Calculated properties

With PBEsol, we obtain for Ca5Sm2Rh (R-3m) a density of 3.43 g/cc and a DOS at E_F of 1.30 per eV per atom.
Calculations on hexagonal iron trifluoride (P6322) (start: r²SCAN) with spin-polarised G0W0@r2SCAN yield an E(lowest empty d) − E_CBM (G0W0, r2SCAN starting point) of 0.00 eV.
Calculations on BaLa5In2 (P4/mmm) with r2SCAN yield a modulus of rigidity of 19 GPa and a Young's modulus of elasticity of 47 GPa.
With AMSET without the carriers' screening of phonons (r2SCAN's bands fitted to HSE06's, with spin-orbit coupling), we obtain for CuAuInAlTe4 (I-4) (temperature: 600, bands: hse06, carriers: electrons, doping: 19) a polar optical phonon scattering rate of electrons in the pure crystal at 600 K of 31.4 per ps and an n-type Seebeck coefficient S (10¹⁹ cm⁻³, 600 K, AMSET) of -177 μV K⁻¹.
Calculations on CrB-type YGe (Cmcm) with r2SCAN, from the optical spectrum yield a plasma frequency of the Drude term of 3.86 eV.
With r2SCAN, we obtain for trigonal YSiI (P-3m1) a ΔE_f of -1.2 eV per atom.
With r2SCAN+U, we obtain for orthorhombic vanadium(III) oxyfluoride (Pnma) a net spin moment of 0.7 μB/atom.
With r2SCAN, we obtain for monoclinic Mg2Mn(CN2)3 (C2/m) a V/N of 11 Å³/atom.
Calculations on rhombohedral Ba3ScRuO6 (R-3c) with r2SCAN yield an incompressibility of 113 GPa.
With r2SCAN, we obtain for the (321) surface of Co5Ge2B (I4/mcm) a surface energy per unit area of 1.6 J m-2.
Calculations on rhombohedral K2Sr6Cd7Ge39(10-11) surface (R3) with r2SCAN+rVV10 (remark: may be polar) yield a surface energy per unit area of 0.8 J m-2.
With r2SCAN, we obtain for ScAsO4 (Cmcm) a ΔE_f of -2.4 eV per atom.
Calculations on V2Mo2O11 (C2/m) with r2SCAN+U yield a clamped-ion dielectric permittivity ε(∞) of 5.70, a min. optical phonon freq. of -157 cm⁻¹, a max. Gamma-point phonon frequency (incl. LO/TO splitting) of 1077 cm⁻¹, a maximum principal refractive index n_max of 2.59 and a largest principal component of the Born dynamical charge on molybdenum of 11.51 e.
Calculations on monoclinic niobia (P21/c) with HSE06 yield a computed minimum direct energy gap of 3.30 eV. When Nb2O5 (orthorhombic, Pbam) is measured, the band gap is 3.5 eV.
With r2SCAN+rVV10, we obtain for the (211) face of tiemannite (mercuric selenide) a surface energy per unit area of 0.3 J m-2.
Calculations on cubic PMW(201) surface (Pa-3) with r2SCAN yield a surface energy per unit area of 0.8 J m-2.
Calculations on the (10-10) surface of Cu2Ge (P-62m) with r2SCAN yield a work function φ of 4.6 eV.
With r2SCAN+rVV10, we obtain for orthorhombic Zn3Ga2Te4(010) surface (Pmm2) a surface energy per unit area of 0.4 J m-2.
Calculations on orthorhombic Zn2NiO4 (Imma) with r2SCAN+U yield a V/N of 10 Å³/atom.
With a model fitted to full electron-phonon transport (PBEsol, on bands fitted to HSE06's), we obtain for rhombohedral CsPrS2 (R-3m) a p-type PF_max (averaged over directions, model fitted to full electron-phonon matrix elements) of 4.4 μW/(cm K²) and a maximum n-type power factor (direction-averaged, from a model fitted to full matrix elements) of 7.9 μW/(cm K²).
Calculations on monoclinic AlSiAsO5 (C2/m) with HSE06 yield a computed minimum direct energy gap of 4.96 eV.
Calculations on hexagonal WOsB4 (P-6m2) with r2SCAN yield a modulus of rigidity of 247 GPa and a Young's modulus of elasticity of 595 GPa.
Calculations on monoclinic ordered Hg0.25Zn0.75Sb2 (P21) (temperature: 600, bands: hse06, carriers: electrons, doping: 19) with phonons at Γ and the response to a field (r2SCAN+rVV10) yield a static permittivity entered in the AMSET transport calculation of 15.0.
Calculations on spinel zinc rhodate with r2SCAN yield a density of 7.19 g/cc, a signed distance to the hull of all other phases (positive above) of -38 meV atom⁻¹ and an E_coh of 4.51 eV per atom.
Calculations on monoclinic LiIn3GaP3TeS(001) surface (P2) with r2SCAN+rVV10 (remark: may be polar) yield a surface energy per unit area of 0.9 J m-2.
With PBEsol, we obtain for trigonal CaHfZrN3 (P3m1) a V/N of 12 Å³/atom.
With Meep, on r2SCAN with the gap of HSE06, we obtain for trigonal SrRu2O6 (P-31m) a wire-grid polarizer extinction ratio at 365 nm of 14.4 dB and a transmittance of the wire-grid polariser at a wavelength of 365 nm of 62 %.
With r2SCAN, we obtain for monoclinic Ba2Te7O16(001) surface (C2) a surface energy per unit area of 0.5 J m-2.
With r2SCAN, we obtain for trigonal ordered Na0.5Li1.5CuSn (P3m1) a middle principal plasma frequency normalised by the highest of 1, a flat-surface solar absorptance of 46 %, a visible light transmittance of a film 10 nm thick of 41 %, a localised surface plasmon Q factor (−ε_1/ε_2) for 633 nm light of 0.00, a 633 nm reflectivity of 44 % and a polarization-dependent reflectance difference (633 nm) of 8 points.
Calculations on sulvanite-type copper vanadium telluride (P-43m) with HSE06 yield a computed minimum direct energy gap of 1.34 eV.
Calculations on tetragonal Ir3AlGe3(110) surface (P41212) with r2SCAN yield a surface energy per unit area of 1.7 J m-2.
Calculations on orthorhombic gallium(III) phosphide (Pnnm) with HSE06 yield a computed bandgap energy of 2.1 eV. When GaP (F-43m) is measured, the band gap is 2.24 eV (300 K).